Simulation summary

PET-OMat-S (machine-learned potential) gives L21 TaCo2Ga (-1.2% biaxial strain in the (001) plane) (remark: without LO-TO splitting) a highest-frequency Γ mode without LO–TO splitting of 210 1/cm.
PET-OMat-S (machine-learned potential) predicts that tetragonal CdSn3Te4 (space group P4/mmm, #123) has a compression modulus of 40 GPa.
PET-OMat-S (machine-learned potential) predicts that monoclinic K2BaSrI6 (space group C2/m, #12) has a compression modulus of 11 GPa.
r²SCAN predicts that orthorhombic Ca2GeO4 (space group Pbam, #55) (on the lattice of Ca2SnO4) (remark: without LO-TO splitting) has a highest-frequency Γ mode without LO–TO splitting of 635 1/cm.